r2SCAN+rVV10 predicts that the etch step Cl(g) → Cl (on its neighbour Si), with none of the surface's bonds parted (the first reaction of Cl• near the Si-Si back bond of (*O)(*Si)(*SiCl)SiCl; O inserted in one of its back bonds) on Si(100)-(2×1):Cl with one Cl on each dimer atom (1.18 nm² surface cell) (remark: its electronic state is in doubt; the etchant has already bound at the start; the path was followed in a higher electronic state; the saddle may be that of another motion) has a zero-point correction to the activation barrier (from the start of the path) of -0.03 eV.
r2SCAN+rVV10 predicts that the etch step (*O)3Si(OH) + HF(g) + H2O(g) → (*O)2SiF(OH) + *OH + H2O(g) (HF breaking the Si-O back bond, with H2O as the proton's relay) on amorphous SiO2 with 1.4 free OH per nm² (at the Si that starts bonded to O at 1.62, O at 1.64, O at 1.64 and O at 1.66 Å, whose 1.66 Å bond breaks, 1.45 nm² cell) (remark: one patch of a glass that a learned potential made; one site of one small amorphous model; the saddle covers only part of the step; the surface is metastable, as it has a lower form) has a zero-point correction to the activation barrier (from the adsorbed state) of -0.01 eV and a zero-point correction to the transition-state energy (relative to the separated reactants) of 0.20 eV.
r2SCAN+rVV10 predicts that the reaction O-H* + SiH2Cl2 → O-SiH2Cl* + HCl (first ligand exchange) on chlorinated α-Al2O3(0001), with 5.1 terminal Cl and 5.1 bridging OH per nm² (1.37 nm² cell) has a zero-point correction to the activation barrier (from the adsorbed state) of -0.02 eV, a zero-point correction to the transition-state energy (relative to the separated reactants) of 0.01 eV, a zero-point correction to the adsorption energy before reaction of 0.02 eV and a zero-point correction to the reaction energy (from the separated reactants to the separated products) of -0.10 eV.
r2SCAN+rVV10 gives the reaction Co(CO)3(NO) → Co(CO)2(NO)* + CO (neutral ligand's displacement) on β-Si3N4(0001), surface coverage 6.0 NH2 nm⁻² and 6.0 NH nm⁻² (1.50 nm² surface cell) a zero-point correction to the activation barrier (from the adsorbed state) of -0.04 eV, a zero-point correction to the transition-state energy (relative to the separated reactants) of -0.03 eV, a zero-point correction to the adsorption energy before reaction of 0.01 eV and a zero-point correction to the reaction energy (from the separated reactants to the separated products) of -0.03 eV.